HfSnO4 (space group I41/a) (at 8 GPa) was studied in r2SCAN, where its lattice constant a equals 5.012 Å, its unit-cell parameter c equals 10.36 Å, its calculated density equals 9.221 g cm⁻³, its mean nearest-neighbour (NN) spacing equals 1.995 Å and its min. NN distance for Sn equals 1.973 Å.
Sn₄Ge₉Si₃ (space group P3m1) was studied in PET-MAD-S 1.6 (machine-learned potential), where its heat of formation equals 0.10 eV per atom.
Ru2PtNi9 (space group P4/mmm) was studied in PET-OMat-S (machine-learned potential), where its elastic stiffness coefficient c44 equals 122.4 GPa.
Zn₂SeTe (space group P3m1) was studied in MACE-MPA-0 (machine-learned potential) (remark: without LO-TO splitting), where its highest Γ-point phonon frequency equals 190 cm-1.
FeCoNi₂ (space group F4̄3m) was studied in optB88-vdW, where its magnetization M equals 1.36 μB/atom.
GeHf5N8 (space group I-4) (+2% biaxial strain in the (001) plane) was studied in PBE, where its E(ε) − E(0) equals 7.875 meV per atom and its mean in-plane normal stress in the tension-positive convention equals 5.008 GPa.
BiIn₂GaS₆ (space group R3) was studied in SevenNet-0 (machine-learned potential), where its elastic stiffness coefficient c44 equals 14.02 GPa.
wurtzite LiI (-1.2% biaxial strain in the (0001) plane) was studied in PBE, where its E(ε) − E(0) equals 0.862 meV per atom and its mean in-plane normal stress in the tension-positive convention equals -0.316 GPa.
K₅Cl₃Br₂ (space group Immm) was studied in HSE06@PBE, where its calculated band gap equals 5.82 eV.
Within r2SCAN, AlGaMgO₄ (space group R3m) is found to have a directionally averaged hole effective mass (harmonic mean) of 1.138 mₑ.
Within GFN1-xTB (tight binding), C₃Ge₃Si₄ (space group Imm2) is found to have a lowest Γ-point phonon frequency excluding acoustic modes (imaginary reported as negative) of -811.3 cm-1.
Within MACE-MPA-0 (machine-learned potential), B2 AuZn (space group Pm3̄m) (+1.5% shear strain between [001] and [110]) is found to have a lowest Γ-point phonon frequency excluding acoustic modes (imaginary reported as negative) of 118.8 cm-1.
MoC (space group P6₃mc) was studied in PET-MAD-S 1.6 (machine-learned potential), where its volume equals 12.0 Å^3/atom.
Within GFN1-xTB (tight binding), TiMo2PtS8 (space group P3m1) (remark: doubtful: it relaxed to a cell whose proportions differ from the given one's by over 8%) is found to have a density of states N(E) averaged over approximately E_F ± 0.4 eV of 0.510 states/eV per atom.
Within HSEsol, LuInGa2O6 (space group P-3m1) is found to have a calculated band gap of 3.51 eV.
CaMgH₄ (space group P2₁/m) (-1.5% biaxial strain in the (010) plane) was studied in PBE, where its lowest Γ-point phonon frequency excluding acoustic modes (imaginary reported as negative) equals 110.7 cm-1.